DFT-r2SCAN predicts that wurtzite AlN with La on 16.7% of the cation sites ((0001) film at -2% biaxial strain, one quasi-random Al40La8N48 cell, lowest unconstrained path found for polarization reversal in 48 formula units) (remark: not checked against measurements) has a polarisation switching barrier of 38.2 meV per formula unit.

DFT-HSE06 predicts that substitutional Cl on the O site in amorphous In-Zn-O (In:Zn = 2:1) (at an O site with original Zn–O bonds of 1.96 and 2.04 Å and In–O bonds of 2.13 and 2.20 Å, EF at the CBM, referenced to ½Cl2 and ½O2) (remark: a learned potential made the glass; not checked against measurements; one site in one model) has a charged-state formation energy (q = +1) of 1.50 eV.

PBE0-D3(BJ) gives the gas-phase reaction P(tBu)Cl2 → PCl2 + tBu a r(P-C), leaving ligand, reactant geometry of 1.865 Å, a total bond order to the leaving ligand (Wiberg-Mayer analysis) of 0.90, a relaxed stretching force constant of the bond being broken of 232 N/m, a Q_Bader(L), L = leaving ligand, reactant geometry of -0.29 e and a De to unrelaxed fragments of 299 kJ mol⁻¹.

HSE06-D3(BJ)//r2SCAN+rVV10 predicts that the reaction S (adatom) + Ge (top layer) → S (top layer) + Ge (adatom) (incorporation of an adatom) on clean Si(001)-2×1, with its top layer of Ge (periodic cell with a 2.36 nm² cross section) (remark: not checked against measurements) has an incorporation energy (negative if favourable) of -0.36 eV.

transition-state theory on r2SCAN+rVV10 predicts that the reaction MoCp2H2 → MoH(C5H5)2* + H* (MoCp2H2 = bis(cyclopentadienyl)dihydridomolybdenum) at a full inhibitor layer of aniline (bound by aniline → C6H6N* + ½ H2; 2.0 per nm²), less one molecule per cell, on W(110) (clean surface) (supercell area 1.48 nm², p_gas = 10 Pa) (remark: not checked against measurements; an unconfirmed saddle; assumes that the H is carried off; with estimated vibrations) has a log10 of the net rate per site in s⁻¹ at 150 °C, for this reaction in the absence of competing ones of 4.2, a log10 of the net rate per site in s⁻¹ at 250 °C, for this reaction in the absence of competing ones of 4.2 and a log10 of the net rate per site in s⁻¹ at 350 °C, for this reaction in the absence of competing ones of 4.1.

DFT-r2SCAN gives polar orthorhombic HfO2 with Sn substituting for 6.25% of the cations ((111) film, -2% biaxial strain, Hf30Sn2O64 SQS cell, single domain, axis 1 = long axis, axis 3 ∥ P (fluorite reference)) (remark: not checked against measurements) an e33 of -1.66 C m⁻², an e31 of -1.58 C m⁻², an e32 of -1.52 C m⁻², an e15 of -0.21 C m⁻² and an e24 of 0.63 C m⁻².

PBE0-D3(BJ) predicts that the gas-phase reaction GeMe2(OH)2 → GeMe2(OH) + OH has a r(Ge-O), leaving ligand, reactant geometry of 1.782 Å, a total bond order to the leaving ligand (Wiberg-Mayer analysis) of 0.78, a relaxed stretching force constant of the bond being broken of 369 N/m, a Q_Bader(L), L = leaving ligand, reactant geometry of -0.66 e and a De to unrelaxed fragments of 452 kJ mol⁻¹.

PBEsol + harmonic transition-state theory on rescaled r2SCAN geometries and vibrations gives F interstitial migration in TiAl intermetallic (space group P4/mmm, #123) (parallel to [001], where diffusion is fastest) (remark: not checked against measurements; run without spin, though r2SCAN would give the crystal moments) a common logarithm of the diffusion constant in m² s⁻¹ at 100 °C of -14.7, a common logarithm of the diffusion constant in m² s⁻¹ at 400 °C of -10.8, a common logarithm of the diffusion constant in m² s⁻¹ at 800 °C of -9.0, an activation energy for diffusion from the Arrhenius slope at 400 °C of 0.64 eV and a base-10 logarithm of the Arrhenius prefactor for diffusion in m²/s at 400 °C of -6.0.

transition-state theory on r2SCAN+rVV10 (no better than guessing on published processes) predicts that the initial uptake of bis(2,4-dimethylpentadienyl)ruthenium with no inhibitor on amorphous Si3N4 with 4.3 NH2 and 4.3 NH per nm² versus amorphous SiO2 with 4.1 OH per nm² (precursor at 10 Pa) (remark: this method missed its lab check on sticking probabilities; first steps on ideal surfaces, not a film's selectivity; one patch of a glass that a learned potential made; the slab has a lower form; this approach missed its lab check on selectivity; uptake on SiO2 is rough) has a base-10 logarithm of the uptake rate on Si3N4 normalized to that on SiO2 at 150 °C of -3.8, a base-10 logarithm of the uptake rate on Si3N4 normalized to that on SiO2 at 250 °C of -2.6 and a base-10 logarithm of the uptake rate on Si3N4 normalized to that on SiO2 at 350 °C of -1.5.

r2SCAN+rVV10 predicts that a freestanding (101)-oriented tetragonal HfO2 (P42/nmc) thin film with a thickness of 5 cation layers (orientation given for a 3.6 × 3.6 × 5.2 Å bulk cell, top and bottom each with 1 × (O exchanged for 2 Cl) per 45 Å²) (remark: not checked against measurements) has a percent change in the distance between cation planes 1 and 2 with respect to the bulk (counting inward from each surface and averaging the two) of 0.2 % and a percent change in the distance between cation planes 2 and 3 with respect to the bulk (counting inward from each surface and averaging the two) of 0.1 %.

DFT-r2SCAN predicts that polar orthorhombic Hf0.5Zr0.5O2 with Ti substituting for 6.25% of the cations ((111) film, in-plane biaxial strain 0%, a single quasi-random Hf15Zr15Ti2O64 configuration, best (lowest) unconstrained path found for reversing P in 32 f.u.) (remark: not checked against measurements) has a polarisation switching barrier of 43.4 meV per formula unit.

DFT-r2SCAN predicts that Ru-site W at the [1-10] symmetric tilt Σ3 (112) grain boundary in CsCl-type RuAl (optimal segregation site, A = 0.87 nm² per solute atom) (remark: the host has moments that may be an artifact) has a solute-to-nearest-Ru distance for the W solute of 2.39 Å, a solute-to-nearest-Al distance for the W solute of 2.62 Å, a net Bader charge of the W solute of -0.24 e and a Voronoi volume VV of solute W of 14.4 Å^3.